PET-OMat-S (machine-learned potential) predicts that the Pt-Al compound Pt$_{5}$Al (P4/mmm, #123) (remark: without LO-TO splitting) has a top zone-centre optical mode of 337 1/cm.
DFT-HSE06 gives NiPdGe2 (P21/m) an electronic density of states near the Fermi level (within about 0.2 eV) of 0.238 states/eV per atom.
DFT-HSE06 gives SrZrTeO$_{6}$ (P312, #149) a computed energy band gap of 4.64 eV.
DFT-PBEsol gives the Mg-Co-Ir-Sn compound MgCoIrSn (F$\bar{4}$3m, #216) (biaxially strained by +1.5% in the (110) plane) (remark: doubtful: the differences between the cells may be largely numerical noise or rounding) an E$_{MCA}$ (positive: easy axis, negative: easy plane) of 0.003 meV/atom and a magneto-crystalline anisotropy energy (MAE) per volume (positive values favour an easy axis) of 0.029 MJ/m³.
DFT (LDA) gives CAl$_{4}$Br$_{6}$O (R3m, #160) a hole effective mass m$_{h}$* harmonically averaged over directions of 1.237 m0.
DFT-PBEsol gives the magnesium cadmium zinc sulfide MgCd$_{3}$Zn$_{2}$S$_{6}$ (Cm, #8) a hole effective mass m$_{h}$* harmonically averaged over directions of 0.447 m0.
DFT (LDA) predicts that the zirconium titanium telluride ZrTiTe$_{4}$ (P2/m, #10) (+2.4% biaxial (100) strain at constant perpendicular cell length) has a computed energy band gap of 0.00 eV.
DFT-PBEsol predicts that the aluminum nickel sulfide Al$_{3}$NiS$_{6}$ (R$\bar{3}$, #148) has a volume per atom of 16.7 Å³/atom.